Computed values

CuMgO₂ (P6̄m2); PBE (remark: doubtful); largest on-site spin moment: 0.240 μ_B
N₈Nb₃Ti₄Zr (R3m), P = 10 GPa; r2SCAN; volume per atom: 10.0 Å³ per atom
BrCl₅K₂Os (I4mm); r2SCAN (remark: doubtful: it includes the strain energy of another functional's geometry); formation energy: -1.35 eV atom⁻¹
O₄TiV (Cmmm), -3% [001] uniaxial strain; PBE; longest O–neighbour distance in the first coordination sphere: 2.036 Å; mean transverse normal strain: 0.958 %